According to rev-vdW-DF2, SiH2Cl2 adsorbed on CsCl-type RuSi(110), Ru/Si termination, Cl precoverage 7.2 nm⁻² (0.97 nm² cell) (remark: the layer rearranges into a higher form than its reference, and a lower one may exist) has a shortest adsorbate-to-substrate Si–Ru bond distance of 2.44 Å, a shortest adsorbate-to-substrate H–Ru bond distance of 1.68 Å, a longest Cl–Si bond in the adsorbed species of 2.07 Å and a longest Si–H bond in the adsorbed species of 1.74 Å.